Q: What does DFT-r2SCAN give for the W_{i} defect in baddeleyite (zirconium oxide)?
A: The net atomic charge of W from Bader analysis, defect charge state -1 is 0.87 e and the net atomic charge of W from Bader analysis, defect charge state -2 is 0.61 e.